Crystal  Space group  Case  Theory  Remark  Result
Cu$_{3}$SO$_{4}$F  P$\bar{4}$3m, no. 215  -  r2SCAN  -  density 5.104 g/cm³; mean distance to the nearest neighbour 1.827 Å; lattice constant a 4.633 Å; mean distance from the Cu site to its 6 nearest neighbours 2.263 Å
BaAg2GeSe3S  Cm  -1.5% biaxial strain in the (010) plane  PET-MAD-S 1.6 (machine-learned potential)  -  energy relative to the unstrained cell 2.452 meV/atom; mean in-plane stress, positive in tension -1.024 GPa
ScNiSb  F$\bar{4}$3m, no. 216  in the LuNiSb lattice  AM05+U  -  bulk modulus 81 GPa
Ga$_{5}$Al$_{2}$P$_{4}$Sb$_{3}$  R3m, no. 160  +2.4% (10$\bar{1}$0) biaxial strain  r2SCAN  -  strain normal to the (10-10) plane -1.373 %
Zn$_{2}$HgO$_{3}$  C2/m, no. 12  -  r2SCAN  -  volume 12 Å³/atom
ScAuAl  P$\bar{6}$2c, no. 190  -  PET-OMat-S (machine-learned potential)  -  volume 19 Å³/atom
Ta$_{4}$FeIr$_{3}$  I4/mmm, no. 139  in the Hf$_{4}$FeIr$_{3}$ lattice  PBEsol  doubtful: a control may not isolate what it is meant to, or may not be quite as described  bulk modulus 141 GPa
TiIrSi  Pnma  +0.5% uniaxial strain along [001]  PBEsol+DMFT  -  calculated band gap 0.0 eV
ordered MgTe$_{0.375}$Se$_{0.625}$  Cm, no. 8  -  rVV10  doubtful  lattice constant a 14.21 Å; lattice constant c 8.842 Å; β of the conventional cell 123.6 °
NaCuMnSe$_{2}$  Cm, no. 8  +1.6% (001) biaxial strain  HSE06  -  calculated band gap 1.8 eV
RhCo$_{3}$P  Pm$\bar{3}$m, no. 221  -  PET-OMat-S (machine-learned potential)  -  shear modulus (Hill average) 29.97 GPa; Young's modulus (Hill average) 83.82 GPa; elastic constant C11 327.7 GPa; elastic constant C12 41.98 GPa; elastic constant C44 1.24 GPa; Poisson's ratio (Hill average) 0.398
Ba3GeSe4  P4/mmm  -  HSE06  -  volume 33 Å³/atom